formula; case; functional; remark; result
bare α-Al2O3(0001); C atom (bonded to 3 F and C) of intact adsorbed CF3COOH, coverage 0.73 per nm²; r2SCAN ΔSCF on r2SCAN+rVV10 geometries; "not checked against measurements; at best metastable, as a reacted form is lower; a bond of the surface opens"; initial-state contribution to the C 1s core-level shift relative to C bonded to 3 F and C in gas-phase CF3COOH -0.14 eV
bare TiN(100); "C atom (bonded to 3 H and C; one of 2 alike) of intact adsorbed 3-hexyne, coverage 0.86 per nm²"; r2SCAN ΔSCF on r2SCAN+rVV10 geometries; "not checked against measurements; a bond of the surface opens"; initial-state part of the C 1s shift (relative to C bonded to 3 H and C in gaseous hexyne, after adding the adsorbate-free surface's work function) -0.21 eV
(110) surface of molybdenum with a 2×1 superstructure of oxygen in threefold hollows at half-monolayer coverage; "C atom (in C6H15O3Si; bonded to 2 H, O and C; one of 3 alike) of reacted Si(OEt)4 (split into C6H15O3Si (on Mo and O) and C2H5O (on Mo)), coverage 0.89 × 10¹⁴ cm⁻²"; r2SCAN ΔSCF on r2SCAN+rVV10 geometries; "not checked against measurements; other products may be lower"; initial-state part of the C 1s shift (relative to C bonded to 2 H, O and C in gaseous Si(OEt)4, after adding the adsorbate-free surface's work function) 1.40 eV
Ru(0001), with a full layer of H in fcc hollows; "C atom (in C8H25N4Ti, which has no bond to the surface; bonded to 3 H and N; one of 8 alike) of reacted Ti(NMe2)4 (turned into C8H25N4Ti (with H from the slab, with no bond to the surface)), coverage 0.99 per nm²"; r2SCAN ΔSCF on r2SCAN+rVV10 geometries; "not checked against measurements; other products may be lower"; initial-state part of the C 1s shift (relative to C bonded to 3 H and N in gaseous Ti(NMe2)4, after adding the adsorbate-free surface's work function) 2.62 eV
clean (100) surface of silicon with p(2×2) ordering of buckled dimers; "C atom (in CO; bonded to O, and to Si of the surface) of reacted Mo(CO)6 (split into C5MoO5 (on Si) and CO (on Si)), coverage 0.85 × 10¹⁴ cm⁻²"; r2SCAN ΔSCF on r2SCAN+rVV10 geometries; "not checked against measurements; other products may be lower"; initial-state part of the C 1s shift (relative to C bonded to O and Mo in gaseous hexacarbonylmolybdenum) 1.32 eV
α-cristobalite SiO2(101) with 4.9 single silanols per nm²; "C atom (in a molecule with no bond to the surface; bonded to H, O and C) of intact adsorbed benzaldehyde, coverage 0.61 per nm²"; r2SCAN ΔSCF on r2SCAN+rVV10 geometries; not checked against measurements; initial-state part of the C 1s shift (relative to C bonded to H, O and C in gaseous benzaldehyde) 1.19 eV